Formula & Space group & System & Method & Remark & Result \\
\hline
single Co adatom on Cu(1 ML, pseudomorphic)/Pt(111) & - & - & RPBE & the same calculation in r2SCAN+rVV10 missed its lab check on metal adatoms; it's partly embedded in the top layer; the added element's arrangement is assumed & adatom adsorption energy, E$_{ads}$ = E(slab+atom) − E(slab) − E(atom) -2.541 eV \\
C on Si's site with added H near the interface of nitrided SiO2 on 4H-SiC(11-20) & - & 2.3 Å into the 4H-SiC from interface 1 & HISS & one site in one model; the passivant doesn't stay bonded at the defect; not checked against measurements & binding energy of H relative to a free H atom (positive if bound), charge state +1 before and after binding 4.37 eV; binding energy of H relative to a free H atom (positive if bound), charge state 0 before and after binding 2.49 eV; energy required to remove the bound H as a free atom when the Fermi level lies at the 4H-SiC valence band maximum (VBM) 4.37 eV; binding energy relative to an isolated H atom with the Fermi level at midgap of 4H-SiC (positive = bound) 2.55 eV \\
amorphous ternary oxide containing gallium and zinc in a mole ratio of 1 to 2 & - & Ga atom (neighbours O at 1.85, 1.87 and 1.88 Å; H at 1.64 Å; nearest metal Zn at 2.96 Å; 1.64 Å from the defect) at an O vacancy holding one H (charge +1; as H on metal; the missing O was bonded to 1 Ga and 3 Zn; nearest metals Ga at 1.8 Å, Zn at 2.0 Å, Zn at 2.3 Å, Zn at 3.1 Å and Ga at 3.4 Å) & r²SCAN ΔSCF & not checked against measurements; a learned potential made the glass; includes a lasting rearrangement of the glass; without the cell's charged background, about 0.2 eV higher per unit of positive charge & ΔBE(Ga 2p) relative to the Ga mean in the defect-free film 0.58 eV \\
ZnTe & - & H–P complex (H$_{i}$–P$_{Te}$), q = 0, C3v & PBEsol at r²SCAN's lattice & the defect has a further local mode, which wasn't calculated & bond length r(P–H) at the defect centre (64-site cell, one-point Brillouin-zone sampling) 1.452 angstrom \\
Ru(acac)2(CO)2 adsorbed on Ru(10-15) precovered with 5.9 CO per nm² & - & 1.69 nm² cell, acac: acetylacetonate & optB88-vdW//rev-vdW-DF2 & the same calculation in rev-vdW-DF2 missed its lab check on clean surfaces & adsorption energy E$_{ads}$ (negative = bound) -2.85 eV \\
β-Si$_3$N$_4$(0001) slab capped with 6.0 OH/nm² and 6.0 NH/nm² & - & etch step (*N)2(*NH)Si(OH) + HF(g) + NH3(g) → (*N)(*NH)SiF(OH) + *NH + NH3(g) (HF breaking the Si-N back bond (to *N), with NH3 as the proton's relay), 1.50 nm² slab model & HSE06-D3(BJ)//r²SCAN+rVV10 & r2SCAN+rVV10 missed its lab check on barriers; a higher saddle may lie on the way; the saddle covers only a later part of the step; the surface is metastable, as it has a lower form & transition state energy E$_{TS}$ referenced to the free reactants 0.14 eV \\
amorphous ternary oxide containing indium and gallium in a mole ratio of 1 to 1 & - & 12 non-hydroxyl O atoms (those within 4 Å of the defect) at interstitial H (charge -1; as a hydroxyl; nearest metals In at 2.5 Å, In at 2.5 Å, In at 2.6 Å, In at 2.8 Å and Ga at 3.0 Å) & r²SCAN & not checked against measurements; a learned potential made the glass; metals trap two of the electrons, and in HSE06 such forms are almost never as stable as charge +1; includes a lasting rearrangement of the glass; without the cell's charged background, about 0.2 eV higher per unit of positive charge & average initial-state O 1s BE shift vs. the same atoms in the defect-free cell 0.05 eV \\
wurtzite GaN co-doped with Mg (12.5% of cation sites) and Sn (12.5% of cation sites) & - & 0 GPa, Ga$_{36}$Mg$_6$Sn$_6$N$_{48}$ quasirandom supercell, single configuration, one polar domain & r²SCAN & not checked against measurements & stiffness matrix element C11 315 GPa; stiffness matrix element C12 122 GPa; stiffness matrix element C13 92 GPa; stiffness matrix element C33 326 GPa; stiffness matrix element C44 85 GPa \\
α-cristobalite SiO$_2$(101) surface with 4.9 single silanol groups/nm² & - & reaction O-GaMe2* + iPrOH → O-GaMe(OiPr)* + CH4 (co-reactant's ligand exchange; following O-H* + GaMe3 → O-GaMe2* + CH4; the grafted Ga is bonded to one O and one OH of the surface), lateral cell size 1.63 nm² & transition-state theory on r²SCAN+rVV10 & this method missed its lab check on barriers & log10 of the first-order rate constant in s⁻¹ for barrier crossing from the adsorbed state at 100 °C -0.3; log10 of the first-order rate constant in s⁻¹ for barrier crossing from the adsorbed state at 200 °C 2.5; log10 of the first-order rate constant in s⁻¹ for barrier crossing from the adsorbed state at 300 °C 4.3; log10 of the first-order rate constant in s⁻¹ for barrier crossing from the adsorbed state at 400 °C 5.6 \\
reaction TiF4* + Si* → TiF3* + SiF* on Si/Ti-terminated C54-TiSi2(131) (axes a < b < c) & - & - & harmonic transition-state theory on optB88-vdW//rev-vdW-DF2 & the same calculation in rev-vdW-DF2 missed its lab check on barriers & base-10 logarithm of the per-site forward rate constant in s⁻¹ at 200 °C and unit coverages 2.8; base-10 logarithm of the per-site forward rate constant in s⁻¹ at 300 °C and unit coverages 4.5; base-10 logarithm of the per-site forward rate constant in s⁻¹ at 400 °C and unit coverages 5.8; common logarithm of the rate constant of the back reaction in s⁻¹ per site, at 300 °C and unit coverages 4.9 \\
pristine Mo(110) slab & - & band of the symmetric N-C stretch of CH3 bonded to N (one mode per cell) at the reacting site before the step NMe2* → NMe* + CH3* (earlier: NMe2 is adsorbed alone), A$_{cell}$ = 1.1 nm² & r²SCAN+rVV10 & such values missed their lab check in r2SCAN+rVV10 & ν̃_harm 915 cm^-1; harmonic frequency with H replaced by D 789 cm^-1 \\
MgZn7Se8 & F-43m & P on Zn's site, an ordered alloy, on the 24g site with 4 Se neighbours at a mean 2.46 Å & r²SCAN with HSE06 band edges & the host's gap may be too narrow & donor level (0/+) above E$_v$ 1.60 eV; donor level (0/+) below E$_c$ 0.90 eV; acceptor level (-/0) above E$_v$ 2.03 eV; acceptor level (-/0) below E$_c$ 0.47 eV \\
otherwise clean Al0.5Ga0.5N(10-10) & - & reaction NH3(g) + CH3* → NH2* + CH4(g) (exchange with a surface group; the molecule's H atom bonds to the surface group's C atom, and the rest of the molecule stays on the surface) at a surface Ga atom, a neighbouring N bears H, 1.27 nm² cell & ωB97M-V//r²SCAN+rVV10 & not checked against measurements; a higher saddle may lie on the way; one random arrangement of the alloy; the barrier may be largely the molecule's release from another site; the saddle covers only a later part of the step; the saddle covers only part of the step & reverse activation barrier measured from the adsorbed final state 0.76 eV \\
bare tetragonal W2N(001), of the β-Mo2N type & - & ordered monolayer of the amine C4H11N (R-NH2 → RNH2*, R = butyl) & rev-vdW-DF2 & this kind of calculation missed its lab check & most favorable packing density by energy per molecule (3.64 or 5.46) 3.64 molecules/nm² \\
CHCHCCCH(ads) → C$_2$H$_2$(ads) + CHCC(ads) on mixed-terminated (Co/Si) CoSi$_2$(110) & - & - & r²SCAN+rVV10//rev-vdW-DF2 & not checked against measurements; the surface itself rearranges & ΔE$_r$ (each adsorbed species calculated separately) -0.20 eV \\
GaN & - & Sc–Mn complex (Sc$_{Ga}$–Mn$_{Ga}$), charge +2, spin 1, about Cs symmetry, nucleus: Mn with 4 N at 1.78 to 1.81 Å, part of the defect and with the most spin & r²SCAN on HSE06 geometries & transition-metal guests' couplings missed their lab check; the orbital term is left out, and may be large & ⁵⁵Mn isotropic hyperfine coupling constant -57.6 MHz; uniaxial hyperfine parameter b of manganese-55 (defined by A∥ = a + 2b) -5.68 MHz \\
gaseous NbF4(NEtMe) & - & name: (ethylmethylamido)tetrafluoroniobium & binary-encounter-Bethe (BEB) theory on G0W0 levels//ωB97X-D3(BJ) & not checked against measurements & 100 eV total electron ionisation (EI) cross-section 18.9 Å²; 200 eV total electron ionisation (EI) cross-section 16.3 Å²; 500 eV total electron ionisation (EI) cross-section 10.2 Å²; 1000 eV total electron ionisation (EI) cross-section 6.38 Å² \\
non-centrosymmetric orthorhombic Pca21 ZrO$_2$ with Se on 3.12% of the anion positions & - & no applied stress, Zr$_{32}$O$_{62}$Se$_2$ model cell, single-domain crystal, axis convention: 1 the longest axis, 3 parallel to P on the fluorite-referenced branch & r²SCAN+rVV10 & not checked against measurements & stiffness matrix element C44 55 GPa; stiffness matrix element C55 86 GPa; stiffness matrix element C66 120 GPa \\
the gas-phase dissociative ionization e⁻ + Mo(vtms)(CO)4 → Mo(vtms)(CO)3 + CO⁺ + 2 e⁻ & - & vtms: vinyltrimethylsilane & ωB97M-V//ωB97X-D3(BJ) & not checked against measurements; a structure keeps a stray imaginary mode & reaction threshold energy from thermochemistry at 0 K 15.36 eV \\
am-Ga$_2$O$_3$ & - & O atom (bonded to 3 Ga; 2.83 Å from the defect) at an O vacancy with one H 2.9 Å away (charge -1; as H on metal; the missing O was bonded to 3 Ga; the metals nearest to the vacant site are Ga at 1.3 Å, Ga at 1.6 Å, Ga at 2.6 Å, Ga at 3.5 Å and Ga at 3.5 Å) & r²SCAN & such values missed their lab check; a learned potential made the glass; metals trap two of the electrons & nuclear quadrupole coupling constant C_Q of ¹⁷O 5.40 MHz; electric field gradient asymmetry parameter 0.23 \\
gas-phase protolysis Cu(hfac)(vtms) + N2H4 → Cu(NH2NH)(vtms) + Hhfac & - & Hhfac: hexafluoroacetylacetone (enol), hfac: hexafluoroacetylacetonate, vtms: vinyltrimethylsilane, SiC5H12 & ωB97X-D3(BJ) & - & reaction entropy change ΔS at 298 K and a pressure of 1 bar 26.6 J/(mol K); zero-point vibrational energy contribution to the heat of reaction -1.0 kJ/mol \\
amorphous GaF$_3$ (a-GaF$_3$) & - & ligand transfer F* + SiCl2(CH3)2 → Cl* + SiFCl(CH3)2, which hands Cl to a top Ga atom (originally bonded to 5 F), A = 1.39 nm² per surface cell & ωB97M-V//r²SCAN+rVV10 & r2SCAN+rVV10 missed its lab check on barriers; a more strongly bound state lies off this path; one site of one small amorphous model & max_(i<j) (E$_j$ − E$_i$) along the reaction path, including desorption 0.41 eV \\
non-crystalline SiC hydrogenated to 42 at.% H (cell formula Si$_{40}$C$_{44}$H$_{60}$) & - & reaction Si-Si + H2S → Si-SH + H-Si of one molecule with one Si-Si bond, attack on one representative Si center with 1 H, 2 C and 1 Si neighbors, breaking its 2.39 Å bond to Si with 2 C and 2 Si neighbors at 95°, 115° and 130° to that bond & r²SCAN+rVV10 & the glass is a bond-switching model; other bonds change too & zero-point correction to E$_{TS}$, with the free gas and the empty glass as reference 0.00 eV \\
OH-terminated m-HfO$_2$($\bar{1}$11) (terminal OH: 2.3 nm⁻², bridging OH: 2.3 nm⁻²) & - & C atom (in C4H12N2Sb; bonded to 3 H and N; 1.1 Å above the adsorbate-free surface's top heavy atom; one of 3 alike) of the adsorbed product of the step O-H* + Sb(NMe2)3 → O-Sb(NMe2)2* + HNMe2, surface coverage 0.76 nm⁻² & r²SCAN on r²SCAN+rVV10 geometries & the product may have lower forms; less sure, as electrons probably drifted into a level that the hole pulls down & C Bader charge (core-hole state, incl. hole charge) -0.82 e; increase in the adsorbate's Bader electron population with the core hole (an overestimate of the charge transfer) 0.15 \\
Si$_{0.5}$Ge$_{0.5}$(100) (2×1), H-capped on every dimer atom, with 4.9 nm⁻² of the H exchanged for F & - & recoil ejection of SiF2 from the surface, single trajectory, recoil energy 5.502 eV, whole SiF$_2$ group kicked along the outward surface normal, 2 Si–Si bonds to the surface, group's Si atom 3.01 Å below the topmost atom, 1.22 nm² cell, 0 K & r²SCAN molecular dynamics & - & largest slab-atom displacement at the moment the ejected SiF$_2$ comes clear 0.63 angstrom \\
cubic OsSi & Pm$\bar{3}$m & substrate-free layer, 0.42 nm thick, parallel to the (110) plane, thickness of 2 atomic planes & r²SCAN & this method missed its lab check on elements' work functions & Φ 5.12 eV \\
cubic Au & Fm$\bar{3}$m & C interstitial at the (111) coherent twin boundary & r²SCAN (VASP) & - & QTAIM charge of C at the energetically most favorable site in the fault -0.3 e; minimum C–Au separation for the most stable site within the fault 2.031 angstrom; Bader charge on C in the bulk-like region far from the fault -0.3 e; smallest carbon–gold separation well away from the fault 2.034 angstrom; relaxation volume Ω$_{rel}$ in the bulk-like region distant from the fault 13.8 Å3 \\
hydroxylated rutile SnO$_2$(110) with 4.7 terminal and 4.7 bridging OH groups per nm² & - & reaction O-GaCl2* + H2O → O-GaCl(OH)* + HCl (co-reactant's ligand exchange; following O-H* + GaCl3 → O-GaCl2* + HCl; the grafted Ga is bonded to one O and one OH of the surface), lateral cell area of 1.29 nm² & rev-vdW-DF2//r²SCAN+rVV10 & r2SCAN+rVV10 missed its lab check on barriers; sensitive to the slab's thickness & activation energy from the adsorbed state 0.91 eV; relative energy of the transition state (zero = separated reactants) 0.19 eV; reverse activation barrier measured from the adsorbed final state 0.06 eV; ΔE‡_overall, largest rise from any state to a subsequent one, desorption step included 1.10 eV \\
hydroxylated monoclinic ZrO2(-111), with 4.5 bridging OH per nm² & - & surface Zr atom (bonded to 6 O and H, and to C of the adsorbate; 1.3 Å below the adsorbate-free surface's top heavy atom) beside intact adsorbed InMe3, coverage 0.75 per nm² & r²SCAN ΔSCF on r²SCAN+rVV10 geometries & its lab check passed, but had no case like this; its calibration, in a metal, may not carry over; a bond of the surface opens; less sure for a transition metal in a compound & E$_B$(Zr 3d5/2) (adsorbate-free surface E$_{vac}$ = 0, calibrated to one experimental line) 186.41 eV \\
hafnon (HfSiO$_4$) & - & P–N complex (P$_{Si}$–N$_{O}$), charge state 0, Cs symmetry & HSE06 at r²SCAN's lattice & - & bond length r(N–P) in the defect centre 1.555 angstrom \\
pristine Ir(111) slab & - & band of the antisymmetric C-H stretch of CH3 bonded to C (4 modes per cell) at the reacting site before the step ZnEt* → Zn* + Et* (earlier: ZnEt2 dissociates at its bond to Et), A$_{cell}$ = 1.0 nm² & r²SCAN+rVV10 & such values missed their lab check in r2SCAN+rVV10; noisy force constants & intensity-weighted band centre (harmonic) 3033 cm^-1; fundamental frequency in the Morse oscillator model 2901 cm^-1; harmonic frequency with H replaced by D 2243 cm^-1 \\
p(2×2)-reconstructed Si(100) slab (initially adsorbate-free, tilted dimers) with HCl added at an areal density of 1.7 nm⁻² & - & recoil ejection of SiCl from the surface, single trajectory, recoil energy 9.443 eV, whole SiCl group kicked along the outward surface normal, 3 Si–Si bonds to the surface, group's Si atom 1.94 Å below the topmost atom, 1.18 nm² cell, 0 K & r²SCAN molecular dynamics & - & upward displacement of the SiCl after 124 fs 3.50 angstrom; upward displacement of the SiCl after 168 fs 4.01 angstrom \\